r²SCAN+rVV10 predicts that the (100) surface plane of monoclinic Sn4TeSe3 (space group Pm) (terminated by Sn over TeSe) has a work function Φ of 4.0 eV.

r2SCAN gives the (331) surface plane of C15 Pt2Nd (terminated by Pt over Nd) a work function Φ of 3.6 eV.

r2SCAN gives the (20-1) surface plane of monoclinic Ga4Cu2Sr3 (space group C2/m) (terminated by Sr over Cu) a work function Φ of 2.6 eV.

r2SCAN gives the (001) surface plane of orthorhombic PbCdK2 (space group Cmcm) (terminated by K2Pb over Cd) a work function Φ of 2.8 eV.

r2SCAN gives the (210) surface plane of cubic perovskite NbSrO3 (terminated by a half layer of SrO over NbO2) a work function Φ of 2.4 eV.

r2SCAN gives the (111) surface plane of full-Heusler CrRu2Ge (terminated by a half layer of Ru over Cr) a work function Φ of 4.3 eV.

r2SCAN gives the (100) surface plane of tetragonal Pt2CoCr (space group P4/mmm) (terminated by CoPt over CrPt) a work function Φ of 4.8 eV.

r2SCAN gives the (101) surface of Cu2Sb (space group P4/nmm) (ending in Cu over Cu and Sb) a work function Φ of 4.3 eV.

r2SCAN predicts that the (110) surface of Zr4Ir2N (space group Fd-3m) (ending in Zr3Ir2N over Zr2Ir) has a work function Φ of 3.4 eV.

r2SCAN gives the (100) surface plane of orthorhombic NiNbGe (space group Pnma) (terminated by Nb over Ni) a work function Φ of 3.4 eV.

r2SCAN predicts that the (0001) surface plane of hexagonal Cu2Pd3Ba (space group P6/mmm) (terminated by BaCu2 over 3 Pd) has a work function Φ of 3.4 eV.

r2SCAN predicts that the (001) surface plane of tetragonal Co3Fe (space group P4/mmm) (terminated by Co over Fe, Co and Fe) has a work function Φ of 4.0 eV.